Relaxed structures from a DFT study of the Ga vacancy at the perfect basal screw dislocation in GaN (P63mc)

They can include metastable forms and reference structures, such as a clean host or a free molecule. Learned potentials proposed many of the starting structures, and made any amorphous part.

The defect in the perfect supercell (Ga287N288, charge -2, net moment 1 μB), relaxed in r2SCAN:
575
Lattice="16.5425 -15.5511 0 16.5425 15.5511 0 0 0 12.7345" pbc="T T T"
N 18.371 -13.432 0.001
Ga 14.713 -12.963 0
N 14.698 -11.002 0
N 20.245 -10.995 0
Ga 12.867 -10.372 0
Ga 18.381 -10.438 0
N 12.859 -8.415 0
N 18.38 -8.438 0
N 23.9 -8.417 0
Ga 9.184 -7.777 0
Ga 14.701 -7.782 0
Ga 20.213 -7.8 0
N 9.185 -5.825 0
N 14.699 -5.824 0
N 20.219 -5.833 0
N 25.738 -5.826 0
Ga 7.343 -5.179 0
Ga 12.862 -5.189 0
Ga 18.38 -5.2 0
Ga 23.899 -5.19 0
N 7.346 -3.232 0
N 12.864 -3.234 0
N 18.381 -3.241 0
N 23.897 -3.235 0
N 29.407 -3.234 0
Ga 9.178 -2.591 0
Ga 14.702 -2.602 0
Ga 20.219 -2.604 0
Ga 25.737 -2.596 0
Ga 3.672 -2.545 0
N 3.84 -0.7 0.002
N 9.194 -0.64 0
N 14.705 -0.647 0
N 20.218 -0.649 0
N 25.728 -0.643 0
N 31.233 -0.642 -0.001
Ga 7.334 -0.01 0
Ga 12.865 -0.007 0
Ga 18.38 -0.011 0
Ga 23.894 -0.007 0
Ga 29.413 -0.001 -0.001
N 12.869 1.947 0
N 18.38 1.942 0
N 23.891 1.946 0
N 7.357 1.95 0
N 29.401 1.954 0
Ga 3.634 2.543 0
Ga 9.185 2.584 0
Ga 14.705 2.584 0
Ga 20.218 2.582 0
Ga 25.732 2.587 0
N 9.197 4.542 0
N 14.707 4.536 0
N 20.218 4.532 0
N 25.728 4.54 0
Ga 7.352 5.174 0
Ga 12.869 5.178 0
Ga 18.381 5.175 0
Ga 23.892 5.178 0
N 12.869 7.129 0
N 18.38 7.122 0
N 23.891 7.128 0
Ga 9.193 7.77 0
Ga 14.708 7.769 0
Ga 20.217 7.77 0
N 14.705 9.713 0
N 20.219 9.711 0
Ga 12.874 10.367 0
Ga 18.384 10.372 0
N 18.383 12.304 0
Ga 14.715 12.96 -0.001
N 15.609 -13.593 1.595
Ga 17.478 -12.991 1.559
N 11.94 -11.006 1.592
N 17.445 -10.988 1.616
Ga 15.624 -10.373 1.595
Ga 21.139 -10.378 1.586
N 10.103 -8.417 1.592
N 15.615 -8.41 1.592
N 21.144 -8.413 1.596
Ga 11.943 -7.78 1.592
Ga 17.464 -7.799 1.586
Ga 22.977 -7.783 1.592
N 6.433 -5.833 1.592
N 11.942 -5.825 1.592
N 17.46 -5.833 1.591
N 22.98 -5.826 1.592
Ga 10.103 -5.185 1.591
Ga 15.623 -5.196 1.592
Ga 21.138 -5.197 1.59
Ga 26.658 -5.187 1.592
N 4.595 -3.255 1.601
N 10.107 -3.233 1.591
N 15.623 -3.238 1.592
N 21.139 -3.239 1.591
N 26.653 -3.234 1.592
Ga 6.414 -2.579 1.591
Ga 11.942 -2.596 1.591
Ga 17.461 -2.604 1.591
Ga 22.977 -2.601 1.592
Ga 28.497 -2.592 1.592
N 6.461 -0.635 1.614
N 11.95 -0.643 1.592
N 17.462 -0.649 1.592
N 22.974 -0.646 1.592
N 28.481 -0.64 1.592
Ga 4.567 -0.01 1.559
Ga 10.105 -0.004 1.591
Ga 15.623 -0.01 1.591
Ga 21.137 -0.01 1.592
Ga 26.651 -0.003 1.591
Ga 32.179 0.006 1.577
N 15.625 1.944 1.592
N 21.136 1.943 1.592
N 4.604 1.954 1.598
N 10.114 1.95 1.592
N 26.646 1.95 1.592
Ga 6.424 2.581 1.591
Ga 11.947 2.586 1.592
Ga 17.462 2.582 1.592
Ga 22.974 2.585 1.592
Ga 28.491 2.589 1.591
N 6.444 4.544 1.595
N 11.952 4.54 1.592
N 17.462 4.533 1.592
N 22.973 4.536 1.592
Ga 10.112 5.179 1.591
Ga 15.625 5.177 1.592
Ga 21.136 5.176 1.592
Ga 26.649 5.18 1.592
N 10.115 7.133 1.592
N 15.625 7.125 1.592
N 21.136 7.124 1.592
Ga 11.952 7.773 1.592
Ga 17.464 7.771 1.591
Ga 22.972 7.772 1.591
N 11.952 9.724 1.592
N 17.463 9.713 1.592
Ga 15.628 10.365 1.59
Ga 21.133 10.366 1.592
N 15.619 12.3 1.588
Ga 17.474 12.975 1.577
N 0.816 -0.71 1.762
N 18.383 -13.592 3.19
Ga 14.708 -12.965 3.179
N 14.694 -11.005 3.188
N 20.221 -11.003 3.185
Ga 12.864 -10.373 3.185
Ga 18.377 -10.375 3.182
N 12.86 -8.416 3.184
N 18.383 -8.411 3.188
N 23.901 -8.416 3.185
Ga 9.185 -7.777 3.184
Ga 14.702 -7.782 3.183
Ga 20.22 -7.785 3.184
N 9.186 -5.826 3.184
N 14.7 -5.825 3.185
N 20.22 -5.825 3.185
N 25.737 -5.825 3.184
Ga 7.345 -5.181 3.181
Ga 12.862 -5.189 3.183
Ga 18.38 -5.197 3.182
Ga 23.899 -5.19 3.183
N 7.352 -3.234 3.184
N 12.865 -3.234 3.183
N 18.38 -3.239 3.183
N 23.897 -3.235 3.184
N 29.412 -3.233 3.184
Ga 3.675 -2.589 3.176
Ga 9.183 -2.592 3.183
Ga 14.703 -2.6 3.183
Ga 20.219 -2.604 3.183
Ga 25.737 -2.596 3.184
N 3.686 -0.643 3.191
N 9.204 -0.64 3.19
N 14.706 -0.646 3.184
N 20.218 -0.648 3.183
N 25.729 -0.643 3.184
N 31.221 -0.635 3.19
Ga 1.852 0.007 3.152
Ga 7.357 0.001 3.186
Ga 12.866 -0.006 3.183
Ga 18.38 -0.011 3.183
Ga 23.894 -0.007 3.184
Ga 29.404 0.001 3.186
N 12.87 1.948 3.184
N 18.38 1.942 3.184
N 23.891 1.947 3.184
N 7.362 1.957 3.188
N 29.399 1.955 3.186
Ga 3.674 2.584 3.172
Ga 9.191 2.589 3.184
Ga 14.706 2.585 3.184
Ga 20.218 2.583 3.184
Ga 25.731 2.588 3.184
N 9.199 4.545 3.185
N 14.707 4.537 3.184
N 20.218 4.534 3.184
N 25.728 4.541 3.184
Ga 7.354 5.177 3.183
Ga 12.87 5.18 3.183
Ga 18.38 5.176 3.184
Ga 23.892 5.179 3.184
N 12.87 7.131 3.184
N 18.38 7.124 3.185
N 23.891 7.13 3.185
Ga 9.194 7.771 3.184
Ga 14.709 7.773 3.184
Ga 20.218 7.769 3.184
N 14.708 9.72 3.185
N 20.22 9.711 3.186
Ga 12.875 10.369 3.183
Ga 18.383 10.365 3.182
N 18.387 12.3 3.186
Ga 14.718 12.969 3.173
N 15.621 -13.598 4.775
Ga 17.466 -12.966 4.769
N 11.939 -11.007 4.777
N 17.459 -11.005 4.78
Ga 15.623 -10.376 4.774
Ga 21.137 -10.375 4.773
N 10.104 -8.417 4.776
N 15.62 -8.416 4.776
N 21.142 -8.415 4.777
Ga 11.943 -7.78 4.776
Ga 17.462 -7.784 4.775
Ga 22.978 -7.783 4.775
N 6.431 -5.828 4.776
N 11.943 -5.825 4.776
N 17.459 -5.825 4.776
N 22.979 -5.826 4.776
Ga 10.104 -5.185 4.775
Ga 15.621 -5.192 4.776
Ga 21.139 -5.192 4.775
Ga 26.658 -5.186 4.775
N 4.596 -3.234 4.778
N 10.109 -3.234 4.776
N 15.623 -3.236 4.776
N 21.139 -3.236 4.776
N 26.654 -3.233 4.776
Ga 6.429 -2.59 4.774
Ga 11.944 -2.596 4.776
Ga 17.461 -2.602 4.775
Ga 22.977 -2.599 4.775
Ga 28.498 -2.591 4.774
N 0.927 -0.634 4.787
N 6.442 -0.639 4.78
N 11.954 -0.643 4.777
N 17.462 -0.648 4.775
N 22.973 -0.645 4.775
N 28.48 -0.64 4.779
Ga 4.595 0 4.769
Ga 10.113 -0.002 4.777
Ga 15.624 -0.009 4.775
Ga 21.136 -0.009 4.775
Ga 26.65 -0.003 4.777
Ga 32.176 -0.006 4.765
N 15.625 1.945 4.775
N 21.136 1.944 4.775
N 4.6 1.956 4.776
N 10.117 1.952 4.777
N 26.645 1.951 4.777
Ga 6.432 2.588 4.774
Ga 11.95 2.588 4.776
Ga 17.462 2.583 4.775
Ga 22.974 2.585 4.775
Ga 28.489 2.589 4.776
N 6.438 4.546 4.777
N 11.953 4.542 4.776
N 17.463 4.534 4.776
N 22.972 4.537 4.776
Ga 10.113 5.181 4.776
Ga 15.626 5.179 4.776
Ga 21.136 5.177 4.776
Ga 26.648 5.181 4.776
N 10.116 7.135 4.776
N 15.626 7.128 4.776
N 21.136 7.126 4.777
Ga 11.953 7.775 4.775
Ga 17.463 7.773 4.776
Ga 22.971 7.774 4.775
N 11.952 9.726 4.776
N 17.463 9.719 4.777
Ga 15.63 10.373 4.773
Ga 21.133 10.37 4.774
N 15.627 12.321 4.772
Ga 17.472 12.97 4.764
N 18.383 -13.591 6.367
Ga 14.709 -12.967 6.367
N 14.699 -11.008 6.367
N 20.222 -11.004 6.367
Ga 12.865 -10.373 6.367
Ga 18.38 -10.376 6.367
N 12.862 -8.416 6.367
N 18.381 -8.415 6.367
N 23.901 -8.415 6.367
Ga 9.185 -7.777 6.367
Ga 14.703 -7.783 6.367
Ga 20.22 -7.785 6.367
N 9.187 -5.826 6.367
N 14.701 -5.826 6.367
N 20.22 -5.826 6.367
N 25.737 -5.825 6.367
Ga 7.346 -5.183 6.367
Ga 12.863 -5.189 6.367
Ga 18.38 -5.193 6.367
Ga 23.898 -5.19 6.367
N 7.353 -3.233 6.367
N 12.866 -3.235 6.367
N 18.381 -3.237 6.367
N 23.896 -3.235 6.367
N 29.413 -3.231 6.367
Ga 3.675 -2.587 6.367
Ga 9.187 -2.593 6.367
Ga 14.703 -2.599 6.367
Ga 20.219 -2.601 6.367
Ga 25.737 -2.596 6.367
N 3.686 -0.636 6.367
N 9.197 -0.64 6.367
N 14.708 -0.645 6.367
N 20.218 -0.647 6.367
N 25.725 -0.643 6.367
N 31.248 -0.636 6.367
Ga 1.845 0.005 6.367
Ga 7.352 -0.001 6.368
Ga 12.87 -0.005 6.367
Ga 18.38 -0.01 6.367
Ga 23.892 -0.006 6.367
Ga 29.415 -0.003 6.367
N 12.871 1.948 6.367
N 18.38 1.943 6.367
N 23.89 1.947 6.367
N 7.359 1.955 6.367
N 29.404 1.952 6.367
Ga 3.678 2.588 6.367
Ga 9.191 2.589 6.367
Ga 14.707 2.586 6.367
Ga 20.218 2.583 6.367
Ga 25.73 2.588 6.367
N 9.196 4.545 6.367
N 14.708 4.537 6.367
N 20.217 4.534 6.367
N 25.726 4.542 6.367
Ga 7.354 5.179 6.367
Ga 12.871 5.181 6.367
Ga 18.381 5.178 6.367
Ga 23.891 5.18 6.367
N 12.872 7.133 6.367
N 18.381 7.126 6.367
N 23.89 7.131 6.367
Ga 9.195 7.772 6.367
Ga 14.71 7.777 6.367
Ga 20.217 7.774 6.367
N 14.709 9.727 6.367
N 20.218 9.722 6.367
Ga 12.874 10.37 6.367
Ga 18.381 10.373 6.367
N 18.38 12.319 6.367
Ga 14.716 12.965 6.367
N 0.927 -0.634 7.946
N 15.621 -13.598 7.959
Ga 17.466 -12.966 7.966
N 11.939 -11.007 7.957
N 17.459 -11.005 7.955
Ga 15.623 -10.376 7.96
Ga 21.136 -10.375 7.963
N 10.104 -8.417 7.959
N 15.62 -8.416 7.959
N 21.142 -8.415 7.958
Ga 11.943 -7.78 7.959
Ga 17.462 -7.784 7.96
Ga 22.978 -7.783 7.96
N 6.431 -5.828 7.959
N 11.943 -5.825 7.959
N 17.459 -5.825 7.958
N 22.979 -5.826 7.959
Ga 10.104 -5.185 7.96
Ga 15.621 -5.192 7.959
Ga 21.139 -5.192 7.959
Ga 26.658 -5.186 7.959
N 4.596 -3.234 7.957
N 10.109 -3.234 7.959
N 15.623 -3.236 7.959
N 21.139 -3.237 7.959
N 26.654 -3.233 7.959
Ga 6.429 -2.59 7.961
Ga 11.944 -2.596 7.959
Ga 17.461 -2.603 7.96
Ga 22.977 -2.599 7.959
Ga 28.498 -2.591 7.96
N 6.441 -0.639 7.955
N 11.954 -0.643 7.958
N 17.462 -0.648 7.959
N 22.973 -0.645 7.959
N 28.479 -0.64 7.954
Ga 4.594 -0.001 7.967
Ga 10.113 -0.002 7.958
Ga 15.624 -0.009 7.96
Ga 21.136 -0.009 7.96
Ga 26.65 -0.003 7.957
Ga 32.176 -0.006 7.969
N 15.625 1.945 7.959
N 21.136 1.944 7.959
N 4.6 1.956 7.959
N 10.117 1.952 7.958
N 26.645 1.951 7.958
Ga 6.432 2.588 7.961
Ga 11.95 2.588 7.959
Ga 17.462 2.583 7.959
Ga 22.974 2.585 7.959
Ga 28.489 2.589 7.958
N 6.438 4.546 7.958
N 11.953 4.542 7.958
N 17.463 4.534 7.959
N 22.972 4.537 7.959
Ga 10.113 5.181 7.959
Ga 15.626 5.179 7.959
Ga 21.136 5.177 7.959
Ga 26.648 5.181 7.959
N 10.116 7.135 7.959
N 15.626 7.128 7.958
N 21.136 7.126 7.958
Ga 11.953 7.775 7.959
Ga 17.463 7.773 7.959
Ga 22.971 7.774 7.96
N 11.952 9.726 7.959
N 17.463 9.719 7.958
Ga 15.63 10.373 7.961
Ga 21.133 10.37 7.961
N 15.627 12.321 7.962
Ga 17.472 12.971 7.971
N 18.382 -13.593 9.545
N 14.694 -11.006 9.546
N 20.221 -11.003 9.55
Ga 12.864 -10.373 9.55
N 18.383 -8.411 9.546
N 14.7 -5.825 9.55
N 3.685 -0.642 9.545
N 9.204 -0.64 9.545
N 31.22 -0.635 9.542
Ga 7.356 0 9.549
Ga 29.404 0.001 9.548
N 7.362 1.956 9.547
N 29.398 1.955 9.548
N 9.198 4.544 9.55
N 14.708 9.72 9.549
N 20.22 9.711 9.549
N 18.387 12.3 9.549
Ga 14.707 -12.966 9.555
Ga 18.377 -10.375 9.553
N 12.86 -8.416 9.55
N 23.901 -8.416 9.55
Ga 9.185 -7.777 9.551
Ga 14.702 -7.782 9.551
Ga 20.22 -7.785 9.551
N 9.186 -5.826 9.551
N 20.22 -5.825 9.55
N 25.737 -5.825 9.551
Ga 7.345 -5.181 9.553
Ga 12.862 -5.189 9.551
Ga 18.38 -5.198 9.553
Ga 23.899 -5.19 9.551
N 7.352 -3.234 9.551
N 12.865 -3.234 9.552
N 18.38 -3.239 9.551
N 23.896 -3.235 9.55
N 29.412 -3.233 9.551
Ga 3.674 -2.589 9.559
Ga 9.183 -2.592 9.551
Ga 14.703 -2.6 9.552
Ga 20.219 -2.604 9.552
Ga 25.737 -2.596 9.551
N 14.706 -0.646 9.551
N 20.218 -0.648 9.551
N 25.729 -0.643 9.55
Ga 1.848 0.005 9.586
Ga 12.866 -0.006 9.552
Ga 18.38 -0.011 9.551
Ga 23.894 -0.007 9.551
N 12.87 1.948 9.551
N 18.38 1.942 9.551
N 23.891 1.947 9.55
Ga 3.673 2.584 9.563
Ga 9.191 2.589 9.55
Ga 14.706 2.585 9.551
Ga 20.218 2.583 9.551
Ga 25.731 2.588 9.551
N 14.707 4.537 9.55
N 20.218 4.534 9.55
N 25.728 4.541 9.551
Ga 7.354 5.177 9.552
Ga 12.869 5.179 9.551
Ga 18.38 5.176 9.551
Ga 23.892 5.179 9.551
N 12.87 7.131 9.551
N 18.38 7.124 9.55
N 23.891 7.13 9.55
Ga 9.194 7.771 9.551
Ga 14.709 7.773 9.551
Ga 20.218 7.769 9.551
Ga 12.875 10.369 9.552
Ga 18.383 10.366 9.552
Ga 14.718 12.97 9.562
N 0.816 -0.709 10.976
N 15.609 -13.594 11.139
N 11.94 -11.006 11.143
N 17.445 -10.988 11.119
Ga 15.624 -10.373 11.139
Ga 21.139 -10.378 11.149
N 10.103 -8.417 11.143
N 15.615 -8.411 11.142
N 21.144 -8.413 11.139
Ga 11.943 -7.78 11.143
Ga 17.464 -7.8 11.149
Ga 22.977 -7.783 11.143
N 6.433 -5.833 11.143
N 11.942 -5.825 11.143
N 17.46 -5.833 11.143
N 22.98 -5.826 11.143
Ga 10.103 -5.185 11.143
Ga 15.623 -5.196 11.143
Ga 21.138 -5.197 11.145
Ga 26.658 -5.187 11.143
N 4.595 -3.255 11.133
N 10.107 -3.233 11.143
N 15.623 -3.238 11.143
N 21.139 -3.239 11.143
N 26.653 -3.234 11.142
Ga 6.414 -2.578 11.144
Ga 11.942 -2.596 11.143
Ga 17.461 -2.604 11.143
Ga 22.977 -2.601 11.143
Ga 28.497 -2.592 11.143
N 6.46 -0.635 11.121
N 11.95 -0.643 11.143
N 17.462 -0.649 11.143
N 22.974 -0.646 11.143
N 28.481 -0.64 11.142
Ga 10.105 -0.004 11.143
Ga 15.623 -0.01 11.143
Ga 21.137 -0.01 11.143
Ga 26.651 -0.003 11.143
N 15.625 1.944 11.143
N 21.136 1.943 11.143
N 4.604 1.954 11.137
N 10.114 1.95 11.142
N 26.646 1.95 11.142
Ga 6.424 2.581 11.144
Ga 11.947 2.586 11.143
Ga 17.462 2.582 11.143
Ga 22.974 2.584 11.143
Ga 28.491 2.589 11.143
N 6.444 4.543 11.14
N 11.952 4.539 11.142
N 17.462 4.533 11.142
N 22.973 4.536 11.143
Ga 10.112 5.179 11.143
Ga 15.625 5.177 11.143
Ga 21.136 5.176 11.143
Ga 26.649 5.18 11.143
N 10.115 7.133 11.143
N 15.625 7.125 11.142
N 21.136 7.124 11.142
Ga 11.952 7.773 11.143
Ga 17.464 7.771 11.143
Ga 22.972 7.772 11.143
N 11.952 9.724 11.142
N 17.463 9.713 11.142
Ga 15.629 10.365 11.145
Ga 21.133 10.367 11.143
N 15.618 12.3 11.146
Ga 17.478 -12.992 11.176
Ga 4.565 -0.01 11.178
Ga 32.182 0.004 11.154
Ga 17.473 12.98 11.156
